DFT results

Compound, Symmetry, Case, Theory, Ionization potential (IP) [eV]
BaKSb, "P63/mmc, hexagonal", "(11-20) surface plane, 11.9 Å film", HSE06, 2.81